Q: What does r2SCAN give for tetragonal SrPt3P in #107 (with the lattice vectors of CaPt3P)?
A: The density of states within about 0.2 eV of the Fermi level is 0.600 states/eV per atom, the Drude plasma energy (mean over directions) is 4.031 eV, the Drude plasma energy (in the basal plane) is 3.474 eV, the Drude plasma energy (along c) is 4.961 eV, the resistivity times mean free path, ρλ (mean over directions) is 12.40 10⁻¹⁶ Ω m² and the resistivity times mean free path, ρλ (in the basal plane) is 17.21 10⁻¹⁶ Ω m².